Crystal; Case; Method; Remark; Result
pristine Mo(110) compared to a-HfO2 with a surface OH density of 6.7 per nm²; "initial uptake of tetrakis(dimethylamido)hafnium after the inhibitor butanal (100 Pa; a full layer wherever it stays), precursor at 10 Pa"; transition-state theory on rev-vdW-DF2//r2SCAN+rVV10 (no better than guessing on published processes); "this method missed its lab check on sticking probabilities; first steps on ideal surfaces, not a film's selectivity; one patch of a glass that a learned potential made; this approach missed its lab check on selectivity; uptake on HfO2 is rough; uptake on Mo(110) may be too high"; "log10 uptake rate on Mo(110) minus log10 uptake rate on HfO2 at 150 °C -42.4; log10 uptake rate on Mo(110) minus log10 uptake rate on HfO2 at 250 °C -36.3; log10 uptake rate on Mo(110) minus log10 uptake rate on HfO2 at 350 °C -31.9"
the gas-phase dissociative electron attachment e⁻ + Hacnac → CH3NHC(CH)CH3⁻ + CH3CO; parent molecule: 4-methylamino-3-penten-2-one; ωB97M-V//ωB97X-D3(BJ); not checked against measurements; reaction threshold energy from thermochemistry at 0 K 3.78 eV
SiH2F2/W(110) adsorption system; -; rev-vdW-DF2; this method missed its lab check; "E_ads (negative if bound) -2.27 eV; formation energy referenced to gas-phase HF, SiH4 and H2 -4.74 eV"
a-SiO2 (4.1 OH/nm²); "tetraisopropoxohafnium adsorbed on a full inhibitor layer of bis(dimethylamino)dimethylsilane (bound by SiMe2(NMe2)2 + H* → SiC4H12N* + C2H7N; 2.1 per nm²), less one molecule per cell,, 1.45 nm² cell, gas at 10 Pa"; transition-state theory on rev-vdW-DF2//r2SCAN+rVV10; "not checked against measurements; crowded by its periodic images; one patch of a glass that a learned potential made; the reference layer relaxed to a lower form; the slab has a lower form; with estimated vibrations"; log10 of the equilibrium fractional coverage by the intact molecule at 250 °C, ignoring reactions -6.5